Computed values

| crystal | symmetry | functional | electric field gradient V<sub>zz</sub> at In [×10²¹ V/m²] | EFG asymmetry parameter η at the In site | magnitude of the In quadrupole coupling constant [MHz] | highest In NQR frequency [MHz] | electric field gradient V<sub>zz</sub> at Ga [×10²¹ V/m²] | EFG asymmetry parameter η at the Ga site |
|---|---|---|---|---|---|---|---|---|
| Pt5InGa | P4/mmm | r²SCAN | -0.70 | 0.00 | 13.1 | 2.18 | -0.59 | 0.00 |